Task: estimate the r2SCAN shifted to the HSE06 gap result for N4Sr3W (space group C2/c).
Answer: onset of direct absorption at 1 per μm 3.29 eV, theoretical onset above band gap 0.24 eV, onset of direct absorption at 10 per μm 3.94 eV, direct absorption at 589 nm 0.00 per μm and efficiency of an ideal solar cell 0.5 μm thick by direct absorption 2.3 %

Task: estimate the r2SCAN+U shifted to the HSE06 gap result for AcHfO6U (space group P-31c).
Answer: onset of direct absorption at 1 per μm 4.05 eV, theoretical onset above band gap 0.19 eV, onset of direct absorption at 10 per μm 5.63 eV, direct absorption at 589 nm 0.00 per μm and efficiency of an ideal solar cell 0.5 μm thick by direct absorption 0.0 %

Task: estimate the r2SCAN+rVV10 shifted to the HSE06 gap result for C6H6LaNO8S (space group P-1).
Answer: onset of direct absorption at 1 per μm 4.11 eV, theoretical onset above band gap 0.00 eV, onset of direct absorption at 10 per μm 4.11 eV, direct absorption at 589 nm 0.00 per μm and efficiency of an ideal solar cell 0.5 μm thick by direct absorption 0.0 %

Q: What does r2SCAN+rVV10 shifted to the HSE06 gap give for C2H5AgN2O5 (glycine silver nitrate) (space group P2_1/c)?
A: The onset of direct absorption at 1 per μm is 4.52 eV, the theoretical onset above band gap is 0.39 eV, the onset of direct absorption at 10 per μm is 5.41 eV, the direct absorption at 589 nm is 0.00 per μm and the efficiency of an ideal solar cell 0.5 μm thick by direct absorption is 0.0 %.

Q: What does r2SCAN shifted to the HSE06 gap give for beta-K2SO4-type cesium selenate (space group Pnma)?
A: The onset of direct absorption at 1 per μm is 7.00 eV, the theoretical onset above band gap is 0.93 eV, the onset of direct absorption at 10 per μm is 7.27 eV, the direct absorption at 589 nm is 0.00 per μm and the efficiency of an ideal solar cell 0.5 μm thick by direct absorption is 0.0 %.

Q: What does r2SCAN+rVV10 shifted to the HSE06 gap give for Cs3Dy2Se6Tm (space group C2/m) (remark: 4f levels left out)?
A: The onset of direct absorption at 1 per μm is 3.35 eV, the theoretical onset above band gap is 0.78 eV, the onset of direct absorption at 10 per μm is 3.43 eV, the direct absorption at 589 nm is 0.00 per μm and the efficiency of an ideal solar cell 0.5 μm thick by direct absorption is 1.5 %.

Q: What does r2SCAN+U shifted to the HSE06 gap give for orthorhombic lithium hexafluoroferrate?
A: The onset of direct absorption at 1 per μm is 6.20 eV, the theoretical onset above band gap is 0.91 eV, the onset of direct absorption at 10 per μm is 6.29 eV, the direct absorption at 589 nm is 0.00 per μm and the efficiency of an ideal solar cell 0.5 μm thick by direct absorption is 0.0 %.

Task: estimate the r2SCAN+rVV10 shifted to the HSE06 gap result for K4NiP2S8 (space group P-1).
Answer: onset of direct absorption at 1 per μm 3.13 eV, theoretical onset above band gap 0.11 eV, onset of direct absorption at 10 per μm 4.52 eV, direct absorption at 589 nm 0.00 per μm and efficiency of an ideal solar cell 0.5 μm thick by direct absorption 2.0 %

Task: estimate the r2SCAN+U shifted to the HSE06 gap result for CoMg14MnO16 (space group P4/mmm).
Answer: onset of direct absorption at 1 per μm 5.15 eV, theoretical onset above band gap 1.55 eV, onset of direct absorption at 10 per μm 6.37 eV, direct absorption at 589 nm 0.00 per μm and efficiency of an ideal solar cell 0.5 μm thick by direct absorption 0.1 %

Task: estimate the r2SCAN+U shifted to the HSE06 gap result for CoF6FeNa (space group P-31c).
Answer: onset of direct absorption at 1 per μm 3.29 eV, theoretical onset above band gap 0.02 eV, onset of direct absorption at 10 per μm 5.74 eV, direct absorption at 589 nm 0.00 per μm and efficiency of an ideal solar cell 0.5 μm thick by direct absorption 0.8 %

Q: What does r2SCAN shifted to the HSE06 gap give for AgF8K2Sn (space group P-1)?
A: The onset of direct absorption at 1 per μm is 3.05 eV, the theoretical onset above band gap is 0.03 eV, the onset of direct absorption at 10 per μm is 5.09 eV, the direct absorption at 589 nm is 0.00 per μm and the efficiency of an ideal solar cell 0.5 μm thick by direct absorption is 0.8 %.

Q: What does r2SCAN+rVV10 shifted to the HSE06 gap give for C18H24N6O6S2 (space group P-1)?
A: The onset of direct absorption at 1 per μm is 3.82 eV, the theoretical onset above band gap is 0.00 eV, the onset of direct absorption at 10 per μm is 3.97 eV, the direct absorption at 589 nm is 0.00 per μm and the efficiency of an ideal solar cell 0.5 μm thick by direct absorption is 0.2 %.

Task: estimate the r2SCAN+rVV10 shifted to the HSE06 gap result for C7H8N2O4 (space group P-1).
Answer: onset of direct absorption at 1 per μm 3.98 eV, theoretical onset above band gap 0.25 eV, onset of direct absorption at 10 per μm 4.99 eV, direct absorption at 589 nm 0.00 per μm and efficiency of an ideal solar cell 0.5 μm thick by direct absorption 0.1 %

Task: estimate the r2SCAN shifted to the HSE06 gap result for C-type O9P3Rh.
Answer: onset of direct absorption at 1 per μm 4.17 eV, theoretical onset above band gap 0.08 eV, onset of direct absorption at 10 per μm 4.44 eV, direct absorption at 589 nm 0.00 per μm and efficiency of an ideal solar cell 0.5 μm thick by direct absorption 0.0 %

Task: estimate the r2SCAN shifted to the HSE06 gap result for AcH8Li2Rh (space group P-3m1).
Answer: onset of direct absorption at 1 per μm 3.35 eV, theoretical onset above band gap 0.44 eV, onset of direct absorption at 10 per μm 3.98 eV, direct absorption at 589 nm 0.00 per μm and efficiency of an ideal solar cell 0.5 μm thick by direct absorption 1.7 %

Q: What does r2SCAN+rVV10 shifted to the HSE06 gap give for Al2Mg2S3Te2 (space group P-3m1)?
A: The onset of direct absorption at 1 per μm is 3.67 eV, the theoretical onset above band gap is 0.70 eV, the onset of direct absorption at 10 per μm is 4.14 eV, the direct absorption at 589 nm is 0.00 per μm and the efficiency of an ideal solar cell 0.5 μm thick by direct absorption is 0.5 %.